- F4HNa5 in C2/m, +1% equibiaxial strain in (010), other strain components zero: r2SCAN strain energy per atom 0.638 meV per atom, average of the two in-plane principal stresses (tension taken as positive) 1.105 GPa
- Br4Rb2S in I4/mmm, shear strain of +4.5% between the [100] and [001] directions: r2SCAN strain energy per atom 1.623 meV per atom, shear stress 0.305 GPa
- CsLaCdTe3 (cesium lanthanum cadmium telluride) in Cmcm, under uniaxial strain of +1.5% in the [100] direction, other dimensions fixed: r2SCAN strain energy per atom 1.067 meV per atom, uniaxial normal stress (compression negative) 0.626 GPa
- ordered Mg0.5Zn0.5Te in Pmn21, under uniaxial strain of +3% in the [100] direction, other dimensions fixed: PET-MAD-S 1.6+D3(BJ) (machine-learned potential) strain energy per atom 5.626 meV per atom, uniaxial normal stress (compression negative) 1.936 GPa
- gamma-CuTi in P4/nmm, shear strain of +1.5% between the [001] and [100] directions: EAM (force field) strain energy per atom 0.736 meV per atom, shear stress 1.097 GPa
- Zr2TaNbGe2 (zirconium tantalum niobium germanide) in Immm, (001)-plane biaxial strain: -1.2%: PBEsol strain energy per atom 5.959 meV per atom, average of the two in-plane principal stresses (tension taken as positive) -4.361 GPa
- CdZnSnO4 (cadmium zinc tin oxide) in Pmma, uniaxial strain ε = -2% along [001]: PBEsol strain energy per atom 1.931 meV per atom, uniaxial normal stress (compression negative) -2.234 GPa
- SrGaTaO5 (strontium gallium tantalum oxide) in C2/c, uniaxial strain ε = +0.75% along [010]: PET-OMat-S (machine-learned potential) strain energy per atom 0.472 meV per atom, uniaxial normal stress (compression negative) 1.439 GPa
- Pb3Sn2SSe4 in R3m, -3% biaxial strain in the (0001) plane: PBEsol strain energy per atom 12.15 meV per atom, average of the two in-plane principal stresses (tension taken as positive) -2.360 GPa
- C6H8N2O2 in P21/c, (010)-plane biaxial strain: +1%: PET-OMAD-S+D3(BJ) (machine-learned potential) strain energy per atom 0.134 meV per atom, average of the two in-plane principal stresses (tension taken as positive) 0.290 GPa
- ZrMnPt2 in Pmmm, +0.5% biaxial strain in the (001) plane: PET-OMat-S (machine-learned potential) (remark: not the ground state) strain energy per atom 0.410 meV per atom, average of the two in-plane principal stresses (tension taken as positive) 0.813 GPa
- Rh2CoPtAl4 intermetallic in R-3m, (0001)-plane biaxial strain: +2%: r2SCAN (remark: doubtful) strain energy per atom 12.71 meV per atom, average of the two in-plane principal stresses (tension taken as positive) 7.482 GPa